Q: What does HSE06 give for Ti at an interstitial site in monoclinic hafnium(IV) oxide (P2$_1$/c) (charge -1, spin 1/2, about C1 symmetry, nucleus: O with 4 Hf at 2.10 to 2.25 Å, 3.24 Å from the atom with the most spin)?
A: The integrated p spin density inside the atomic PAW sphere is 0.014 electrons.

Q: What does LAK on r²SCAN geometries give for a Zn atom (neighbours O at 1.92, 1.96 and 2.15 Å; H at 1.61 Å; nearest metal Zn at 2.83 Å; 1.61 Å from the defect) at interstitial H (charge -1; as H on metal; nearest metals Zn at 1.6 Å, Zn at 1.7 Å, Zn at 2.9 Å, Zn at 3.1 Å and In at 3.3 Å) in amorphous InGaZnO$_4$ with a low mass density of 5.53 g cm⁻³ (remark: such values missed their lab check; a learned potential made the glass; usually not the lowest form at this charge)?
A: The ⁶⁷Zn C_Q is 25.2 MHz and the electric field gradient asymmetry parameter is 0.54.